At the GFN1-xTB (tight binding) level, orthorhombic SiGe (space group Pmma) shows a modulus of rigidity (Hill average) of 38.49 GPa, a polycrystalline Young's modulus (Hill) of 99.02 GPa, a VRH Poisson's ratio of 0.286, a Vickers hardness (empirical model) of 5.812 GPa, a polycrystalline P-wave velocity of 5.960 km/s and a transverse wave speed c$_{T}$ in a polycrystalline solid of 3.260 km/s.